Simulation summary

1. Si on C's site near the interface of SiO2 on the polar faces of 4H-SiC (model 3), 3.0 Å into the 4H-SiC from interface 2, the C face, (000-1), of 4H-SiC against SiO2, at a site bonded to 4 Si: hybrid DFT (HSE06) (remark: one site in one model; this method missed its lab check) C1̄3 Fermi contact hyperfine constant A_iso of the most spin-polarized atom, charge state -1 59.8 MHz
2. splitting of surface-bound MoO₂Cl₂ into adsorbed MoOCl₂ and one oxygen adatom on the silicon-terminated (110) face of Mo₃Si precovered with 7.4 chlorine atoms per square nanometer, 1.35 nm² cell: rev-vdW-DF2 (remark: this method missed its lab check on clean surfaces' barriers; the layer rearranges into a higher form than its reference, and a lower one may exist) activation barrier relative to the adsorbed reactant 0.40 eV, difference in gas-referenced transition-state energy between the covered and clean surfaces (covered − clean) 1.63 eV
3. a shorted capacitor of polar (Pca21) ZrO2 (001) between W(110) electrodes, 8 cation planes thick, bcc W strained to fit the film, abrupt single-domain model, polarization counted from cubic fluorite, with 1 O removed for each outermost cation at its top interface, polarized away from the top interface: LDA on r2SCAN+rVV10 geometries (remark: the same calculation in HSE06 missed its lab check) EC − EF at the interface that the polarisation points away from 1.00 eV, electron Schottky barrier height with polarization pointing toward the interface 1.59 eV, hole barrier height for polarization directed away from the interface 2.81 eV, p-type Schottky barrier with polarisation pointing towards the interface 2.22 eV
4. β-gallium oxide in C2/m, No. 12, hydrogen replacing oxygen, threefold (two tetrahedral Ga neighbors) O site, charge +1: r2SCAN + T-matrix (remark: not checked against measurements; the defect's scattering is probably a little low; a charged defect's resonance can depend on the cell's size) lowest phonon resonance frequency (sharp or broad resonance) in the scattering phase shifts 5.4 THz
5. AlOF in the amorphous phase, ligand transfer F* + HCOOH → HCOO* + HF, which hands HCOO to a top Al atom (originally bonded to 4 F and 2 O), 1.39 nm² cell: transition-state theory on HSE06-D3(BJ)//r2SCAN+rVV10 (remark: r2SCAN+rVV10 missed its lab check on barriers; a higher saddle may lie on the way; one site of one small amorphous model; other bonds change too; the barrier may be largely the molecule's release from another site; the products lie above the transition state; the starting site has a lower form) log10 of the rate constant (s⁻¹) from the adsorbed state at 150 °C -14.0, log10 of the rate constant (s⁻¹) from the adsorbed state at 250 °C -8.9, log10 of the rate constant (s⁻¹) from the adsorbed state at 350 °C -5.4
6. Cl diffusion along the Σ11 (113)[11̄0] symmetric tilt grain boundary in fcc Cu: RPBE (remark: the same calculation in r2SCAN missed its lab check) migration energy of the Cl–vacancy pair on Cu sites along [11̄0] 0.89 eV, migration energy of the Cl–vacancy pair on Cu sites along [332̄] 1.09 eV, Cl interstitial(cy) migration barrier along [11̄0] 0.35 eV, Cl interstitial(cy) migration barrier along [332̄] 0.82 eV
7. rutile GeO2 in P42/mnm, Ag on Ge's site, charge -1, spin 1, about D2h symmetry, nucleus: Ge with 6 O at 1.84 to 1.92 Å, 3.44 Å from the atom with the most spin, mean of 4 alike: DD-PBE0 on HSE06 geometries (remark: the isotropic part lacks core polarization) ⁷³Ge isotropic HF parameter a 0.46 MHz, ⁷³Ge axial hyperfine parameter b (defined by A∥ = a + 2b) -0.12 MHz
8. elementary step CH₂NH* → CH₂N* + H* on D0₂₃-type ZrAl₃(110) with Al termination: RPBE//rev-vdW-DF2 (remark: not checked against measurements) ΔE of reaction with adsorbates at infinite separation -0.36 eV
9. fourth intermediate in the aqueous oxidation of the Cd-Se bond of Cd(OH)(H2O)2-SeH (a cluster model of CdSe) by Br2, 3 further explicit waters, etchant at 1 mol/L, multistep oxidation; at this point: with the bond whole and a new group other than water on the metal after the oxidant has split: ωB97M-V/SMD//B3LYP-D4 Wiberg bond index of the Cd–Se bond to the leaving group 0.09, net atomic charge of the cadmium centre from intrinsic atomic orbitals 1.50 e, partial charge on the leaving selenium from intrinsic atomic orbital analysis 0.10 e, WBI of the newly formed Cd–Br bond 0.25
10. wurtzite GaN with 2.08% Li and 4.17% Si on the cation sublattice, stress-free, one quasi-random Ga45Si2LiN48 cell, uniform polarization reversal through the layered hexagonal structure: DFT (PBEsol) (remark: not checked against measurements) ferroelectric switching barrier 446.2 meV per formula unit, relative energy of the reversed state (initial state = 0, dopants not redistributed) -0.2 meV per formula unit, half of the polarisation reversal 2P_s along the c-axis 134.5 μC/cm2
11. β-Si₃N₄(0001) with 6.0 NH₂/nm² and 6.0 NH/nm², band of the torsion of NH2 bonded to Si (mixed with the wag of NH2 bonded to Si; bend of NH bonded to two Si; one mode per cell) at the reacting site after the step N-HfCl(NH2)2* + NH3 → N-Hf(NH2)3* + HCl (earlier: HfCl4 binds at N-H and loses Cl as HCl, then NH3 replaces the grafted group's Cl with NH2, releasing HCl (twice)), 1.5 nm² cell: r2SCAN+rVV10 (remark: such values missed their lab check in r2SCAN+rVV10; the product may have lower forms; less sure, as it couples to atoms that were held) harmonic vibrational wavenumber ν̃ 719 cm^-1
12. the gas-phase protolysis MoOClI3 + HI → MoOI4 + HCl: ωB97M-V//ωB97X-D3(BJ) (remark: this method missed its lab check on activation energies; part of the path wasn't followed, so the barrier may be higher) 298 K activation enthalpy for the singlet channel measured from the separated-reactant asymptote 42.1 kJ/mol
13. Al3Sc in Pm-3m, randomly placed Ag atoms on Al sites, 5.8 per 100 lattice sites, or 8% of the Al sites: DFT (PBEsol) N(EF) 0.33 states/(eV atom)
14. Al(CH3CH(CH2)CH3)(acac) adsorbed on Al-terminated NiAl(100), acac: acetylacetonate: rev-vdW-DF2 q_Bader(ads) -2.39 e, work function change upon adsorption at one adsorbate per 1.49 nm² -0.27 eV, maximum harmonic vibrational wavenumber of the adsorbate 3030 cm^-1
15. amorphous Ga-Zn-O with Ga:Zn = 2:1, Zn atom (bonded to 4 O; 3.98 Å from the defect) at an O vacancy (charge 0; the missing O was bonded to 3 Ga; nearest metals Ga at 1.3 Å, Ga at 1.8 Å, Ga at 2.9 Å, Zn at 3.4 Å and Ga at 3.5 Å): HSE06 on r2SCAN geometries (remark: such values missed their lab check; a learned potential made the glass; includes a lasting rearrangement of the glass; the sign means little, as η is near 1) C_Q(⁶⁷Zn) -24.9 MHz
16. amorphous Ga-Zn-O with Ga:Zn = 5:1, Ga atom (with a share of the trapped electrons; neighbours O at 1.85, 1.91 and 1.97 Å; nearest metal Ga at 2.40 Å; 1.56 Å from the defect) at an O vacancy with one H 2.2 Å away (charge -1; as H on metal; the missing O was bonded to 2 Ga and 1 Zn; the metals nearest to the vacant site are Ga at 1.4 Å, Ga at 1.6 Å, Zn at 2.4 Å, Ga at 2.7 Å and Zn at 3.1 Å): HSE06 on r2SCAN geometries (remark: such values missed their lab check; a learned potential made the glass; metals trap two of the electrons) ⁷¹Ga quadrupole coupling constant (C_Q) -27.4 MHz, EFG asymmetry parameter η 0.42